DFT results

formula, space group, case, theory, remark, Ea for diffusion at constant cv [eV]
Ni2Al3, P-3m1, "W migration by the vacancy mechanism, on Al's site, paired with a vacancy of Al", RPBE on r2SCAN geometries, the same calculation in r2SCAN missed its lab check, 0.90
AlOs, Pm-3m, "Zr diffusing by the vacancy mechanism, substitutional on the Al site, paired with V_Al", optB86b-vdW on r2SCAN geometries, the same calculation in r2SCAN missed its lab check; an upper bound, 3.61
Ti2CN, I41/amd, "Na migration by the vacancy mechanism, an ordered alloy, on Ti's site, paired with a vacancy of Ti", optB86b-vdW on r2SCAN geometries, the same calculation in r2SCAN missed its lab check, 4.25
titanium monosilicide, Pnma, "Re diffusing by the vacancy mechanism, replacing titanium, paired with a titanium vacancy, with b < c < a", DFT (r2SCAN), this method missed its lab check, 3.09